Computed values

Formula	Symmetry	System	Method	Remark	Result
trigonal AuBNBr	#156	-	rev-vdW-DF2	-	Fermi velocity averaged over the Fermi surface 1.994 10⁵ m/s
rhombohedral CoPtO2	#166	-2.25% (0001) biaxial strain	LDA	-	Fermi velocity averaged over the Fermi surface 5.201 10⁵ m/s
cubic Pd3Au	#221	using the AuCu3 cell parameters	PW91	-	Fermi velocity averaged over the Fermi surface 3.325 10⁵ m/s
L12 PdCu3	-	-	r2SCAN+rVV10	doubtful	Fermi velocity averaged over the Fermi surface 6.735 10⁵ m/s
cubic IrMoSi	#216	-	GGA-PBE	doubtful	Fermi velocity averaged over the Fermi surface 3.452 10⁵ m/s
orthorhombic TaVCSn	#25	-	LAK	doubtful	Fermi velocity averaged over the Fermi surface 3.276 10⁵ m/s
trigonal Nb2W	#164	-	LDA	doubtful	Fermi velocity averaged over the Fermi surface 4.837 10⁵ m/s
cubic EuMg	#221	-	LDA	-	Fermi velocity averaged over the Fermi surface 4.863 10⁵ m/s; maximum spin magnetic moment on a single atom 7.199 μ_B
hexagonal AlInAs2	#187	-	PW91	-	Fermi velocity averaged over the Fermi surface 4.015 10⁵ m/s
Se	C2/m	at 4.5 GPa	PW91	-	Fermi velocity averaged over the Fermi surface 5.766 10⁵ m/s
V2CSi	R-3m	+1.5% biaxial strain in the (0001) plane	GGA-PBEsol	-	Fermi velocity averaged over the Fermi surface 2.944 10⁵ m/s; energy relative to the unstrained structure 4.570 meV atom⁻¹; mean in-plane stress (negative in compression) 4.255 GPa
NiAg3	I4/mmm	-	GGA-PBEsol	-	Fermi velocity averaged over the Fermi surface 5.480 10⁵ m/s
L10 CuNi	#123	+0.5% uniaxial deformation along [110]	optB88-vdW	-	Fermi velocity averaged over the Fermi surface 2.774 10⁵ m/s; energy relative to the unstrained structure 0.110 meV atom⁻¹; tension-positive uniaxial stress 0.554 GPa
cubic Al3Cu	#221	-	rSCAN	doubtful	Fermi velocity averaged over the Fermi surface 13.41 10⁵ m/s
orthorhombic barium monosilicide	#63	+1.5% (001) biaxial strain	GGA-PBEsol	doubtful	Fermi velocity averaged over the Fermi surface 2.978 10⁵ m/s
α-nickel(II) sulfide	-	-1% uniaxial deformation along [1-100]	GGA-PBEsol	doubtful	Fermi velocity averaged over the Fermi surface 3.514 10⁵ m/s
cubic ZnNi3	#221	-	GGA-PBEsol	doubtful	Fermi velocity averaged over the Fermi surface 2.418 10⁵ m/s
omega-phase niobium	-	-	GGA-PBEsol	-	Fermi velocity averaged over the Fermi surface 4.653 10⁵ m/s
hexagonal germanium carbide	#187	-	GGA-PBEsol	-	Fermi velocity averaged over the Fermi surface 10.13 10⁵ m/s; total energy with respect to the Cm structure 813.3 meV atom⁻¹
trigonal Bi2PbHg	#156	-	GGA-PBE	doubtful	Fermi velocity averaged over the Fermi surface 4.259 10⁵ m/s
cubic copper(I) iodide	#225	-	PBE+D3(BJ)	-	Fermi velocity averaged over the Fermi surface 3.918 10⁵ m/s; relative energy vs. the wurtzite polymorph 144.9 meV atom⁻¹
L12 lanthanum tristannide	#221	-	GGA-PBE	-	Fermi velocity averaged over the Fermi surface 5.941 10⁵ m/s
hexagonal InCu	#187	-	LAK	doubtful	Fermi velocity averaged over the Fermi surface 10.41 10⁵ m/s
Cu3Au-type MnPt3	-	-	LDA	doubtful	Fermi velocity averaged over the Fermi surface 3.706 10⁵ m/s
cubic RhMg	#221	using the MgAg cell parameters	PBE+SOC	-	Fermi velocity averaged over the Fermi surface 4.540 10⁵ m/s
hexagonal SiGe	#194	-	optB88-vdW	-	Fermi velocity averaged over the Fermi surface 11.69 10⁵ m/s; total energy with respect to the Pmm2 structure 406.1 meV atom⁻¹
hexagonal strontium disilicide	#191	-	GGA-PBEsol	-	Fermi velocity averaged over the Fermi surface 6.218 10⁵ m/s
tetragonal PbZnS2	#99	-	LDA	-	Fermi velocity averaged over the Fermi surface 4.756 10⁵ m/s
cubic Ni3Ti	#221	using the FeNi3 cell parameters	GGA-PBEsol	-	Fermi velocity averaged over the Fermi surface 2.622 10⁵ m/s; G_VRH 127.4 GPa; aggregate Young's modulus Y (VRH) 331.6 GPa; elastic stiffness constant C11 399.1 GPa; elastic stiffness constant C12 217.7 GPa; elastic stiffness constant C44 160.0 GPa
HfZrN2	P-6m2	-3% biaxial strain in the (0001) plane	rSCAN	doubtful	Fermi velocity averaged over the Fermi surface 5.055 10⁵ m/s
orthorhombic TlCdAg2	#25	-3% uniaxial deformation along [100]	GGA-PBEsol	doubtful	Fermi velocity averaged over the Fermi surface 9.362 10⁵ m/s
cubic GaAgPtIn	#216	-	optB88-vdW	-	Fermi velocity averaged over the Fermi surface 9.104 10⁵ m/s